Calculations on the surface reaction (CH3)2NNH2_ads → N(CH3)2_ads + NH2_ads on Mo(110) with a Br precoverage of 5.3 × 10¹⁴ atoms/cm² (1.12 nm² surface supercell) with harmonic transition-state theory on rev-vdW-DF2 (remark: this method missed its lab check on clean surfaces' barriers; the layer rearranges into a higher form than its reference, and a lower one may exist; any barrier to entering the layer is left out; may be too fast, as any rise to the separated fragments isn't counted) yield a log10 of the reaction probability per collision from the gas (300 °C, if the layer doesn't block it) of -0.1. Calculations on Si2Cl6* → SiCl2SiCl3* + Cl* on F-precovered, Si-terminated Mo3Si(110) (14.8 F/nm²) (1.35 nm² surface supercell) with harmonic transition-state theory on rev-vdW-DF2 (remark: this method missed its lab check on clean surfaces' barriers; the layer has a lower arrangement that the search missed; the surface itself rearranges; counts from the reactant's rearranged layer; the top may be too high, as its layer is in a higher form than the reactant's; may include a further rebuilding of the surface; a lower path may have been missed; may be too fast, as any rise to the separated fragments isn't counted) yield a log10 of the reaction probability per collision from the gas (300 °C, if the layer doesn't block it) of -23.4.